Computed values

formula & symmetry & system & method & result \\
\hline
TiSe15O32 & Cm & - & HSE06+D3 & calculated band-gap energy 4.61 eV \\
Ga$_7$BiP$_8$Se$_{32}$ & I222, No. 23 & (001) face & r2SCAN+rVV10 & γ$_{surf}$ 0.17 J/m^2 \\